When MgCdTe2 (space group I-42d) is calculated with PET-OMAD-S+D3(BJ) (machine-learned potential), the ΔEf is -0.5 eV atom⁻¹.